Simulation summary

crystal & space group & system & method & remark & result & experimental value \\
\hline
wurtzite ZnO & P63mc & vacancy of O next to interstitial H, net spin 0 μB at charge +3 and 1 μB at charge +2, in a metastable form at charge +2 & HISS & one charge is never the lowest (negative U); the pair isn't bound at some charges; this method missed its lab check & E(3+/2+) - E$_{VBM}$ 2.45 eV; E$_{CBM}$ - E(3+/2+) 1.01 eV & - \\
diamond cubic Si & Fd-3m & interstitial H, net spin 0 μB at charge +1 and 1 μB at charge 0 & hybrid DFT (HSE06) & one charge is never the lowest (negative U) & E(1+/0) - E$_{VBM}$ 0.95 eV; E$_{CBM}$ - E(1+/0) 0.19 eV & Si (Fd-3m): defect level below the conduction band = 0.175 eV (for H, donor (0/+), bond-centred interstitial H, ionization enthalpy, in situ DLTS), defect level below the conduction band = 0.16 eV (for H, donor, isolated interstitial hydrogen) \\
γ-indium(II) selenide & R3m, No. 160 & copper interstitial (Cu$_\text{i}$) & DD-RSH-CAM + a hydrogenic model with r²SCAN's band mass & a lower state may be missing; less sure for a partly filled d or f shell; this method missed its lab check & E(1+/0) - E$_{VBM}$ 1.43 eV; E$_{CBM}$ - E(1+/0) 0.02 eV & - \\
GaSb (gallium(III) antimonide) & - & gallium-site tungsten (W$_\text{Ga}$) & r²SCAN+rVV10 with HSE06 band edges & an unsure finite-size correction; spin-orbit coupling matters here, and is left out; less sure for a partly filled d or f shell & E(1+/0) - E$_{VBM}$ 0.47 eV; E$_{CBM}$ - E(1+/0) 0.41 eV; E(0/1-) - E$_{VBM}$ 0.71 eV; E$_{CBM}$ - E(0/1-) 0.17 eV & - \\
B-Ta2O5 & C2/c & Sb on Ta's site & r²SCAN with HSE06 band edges & the host's gap is unsure & E(0/2-) - E$_{VBM}$ 3.81 eV; E$_{CBM}$ - E(0/2-) 0.94 eV & - \\
W-site Fe paired with a neighbouring S vacancy in free-standing ML 2H-WS$_{2}$ & - & - & r²SCAN+rVV10 & such values missed their lab check & E(1-/2-) - E$_{VBM}$ 2.44 eV; E$_{CBM}$ - E(1-/2-) -0.46 eV; CTL (-1/-2) w.r.t. vacuum -3.51 eV & - \\
InAl7N8 & Cm & interstitial Ti, an ordered alloy & r²SCAN with HSE06 band edges & a lower state may be missing; less sure for a partly filled d or f shell; the host's gap may be too narrow & E(2+/1+) - E$_{VBM}$ 3.72 eV; E$_{CBM}$ - E(2+/1+) 0.81 eV & - \\
3C-carborundum & F-43m, No. 216 & carbon-site cadmium (Cd$_\text{C}$) & r²SCAN with HSE06 band edges & an unsure finite-size correction & E(4+/3+) - E$_{VBM}$ 0.64 eV; E$_{CBM}$ - E(4+/3+) 1.58 eV & - \\
cristobalite-like germanium(IV) selenide & I-42d, No. 122 & selenium-site nitrogen (N$_\text{Se}$) & DD-RSH-CAM & a lower state may be missing; this method missed its lab check & E(0/1-) - E$_{VBM}$ 0.90 eV; E$_{CBM}$ - E(0/1-) 1.98 eV & - \\
monoclinic ordered Sc$_{0.125}$Al$_{0.875}$N & Cm, No. 8 & scandium-site carbon (C$_\text{Sc}$), ordered alloy & DD-RSH-CAM & a charge may not be stable; this method missed its lab check & E(1+/0) - E$_{VBM}$ 4.75 eV; E$_{CBM}$ - E(1+/0) 1.27 eV; E(0/1-) - E$_{VBM}$ 4.80 eV; E$_{CBM}$ - E(0/1-) 1.21 eV & - \\
monoclinic InGaZnO$_{4}$ (indium gallium zinc oxide) & P2/m, No. 10 & gallium-site aluminum paired with oxygen-site nitrogen (Al$_\text{Ga}$–N$_\text{O}$), ordered cation sublattice, most stable configuration taken separately for each charge state & hybrid DFT (HSE06) & the pair may not be bound; its two charges lie on unlike sites or axes; not checked against measurements & E(0/1-) - E$_{VBM}$ 2.27 eV; rate of change with pressure of E$_{T}$ − E$_{V}$ for the (0/-1) level -5 meV/GPa; pressure coefficient of the energy separation from the (0/-1) level up to the CBM 28 meV/GPa & - \\
cubic scandium(III) oxide & - & copper interstitial (Cu$_\text{i}$) & hybrid DFT (HSE06) & a lower state may be missing; less sure for a partly filled d or f shell; the host's gap may be too narrow; this method missed its lab check & E(3+/2+) - E$_{VBM}$ 0.54 eV; E$_{CBM}$ - E(3+/2+) 5.17 eV; E(2+/1+) - E$_{VBM}$ 1.90 eV; E$_{CBM}$ - E(2+/1+) 3.82 eV & - \\